rev-vdW-DF2 predicts that a (010) slab of La2WMoC3 [Cm] (3.4 Å film) (remark: doubtful: it includes the strain energy of another functional's geometry) has a specific surface energy of 1.76 J/m^2.

DFT (r2SCAN) gives a (10-10) slab of LaRu2NiGa4 [R-3m] (4.8 Å film) a specific surface energy of 1.42 J/m^2.

BEEF-vdW predicts that a (100) slab of CdVO3 [Pnma] (14.3 Å film) (remark: doubtful: it includes the strain energy of another functional's geometry) has a specific surface energy of 0.69 J/m^2.

hybrid DFT (HSE06) gives the (11-20) surface of MgB [R-3m] (6.2 Å film) (remark: doubtful: it includes the strain energy of another functional's geometry) a specific surface energy of 1.71 J/m^2.